First-principles data

Calculations on Ti3SSe3Te2 in P3m1 with DFT (r2SCAN) yield a near-Fermi-level density of states (DOS, window half-width ≈ 0.2 eV) of 0.340 states/eV per atom.